Calculations on C on As's site next to Si on B's site in cubic BAs (space group F-43m) (charge 0, C3v symmetry, local vibrational mode: the 9th highest of 9, shared by the defect's C and Si, in a phonon gap) with DFT-r2SCAN yield a KE(defect Si)/KE(mode) of 0.48, a KE(defect C)/KE(mode) of 0.14, a fractional contribution to the mode's kinetic energy from the largest contributor of 3 arsenic atoms 2.33 Å from the defect's silicon of 0.07, a fraction of the mode's kinetic energy on an As atom 2.33 Å from the defect's Si (2nd largest fraction among 3 such atoms) of 0.07, a fractional contribution to the mode's kinetic energy from the 3rd largest contributor of 3 arsenic atoms 2.33 Å from the defect's silicon of 0.07 and a vibration angle of the defect's Si atom from a ⟨111⟩ direction of 1 degrees.